First-principles data

[ωB97X-D3(BJ)] first-order saddle point of the gas-phase silylation reaction Ta(N(CH₃)₂)5 + SiH₂Cl₂ -> Ta(N(CH₃)₂)4(SiHCl₂) + HN(CH₃)₂, 2-step reaction in the singlet state, step 1: Ta-N distance (bond that the reaction breaks) = 2.22 Å, Ta-N Mayer bond order (bond that the reaction breaks) = 0.57, H-Si distance (bond that the reaction breaks) = 1.82 Å, H-Si Mayer bond order (bond that the reaction breaks) = 0.76, Ta-Si distance (bond that the reaction forms) = 4.33 Å, Ta-Si Mayer bond order (bond that the reaction forms) = 0.00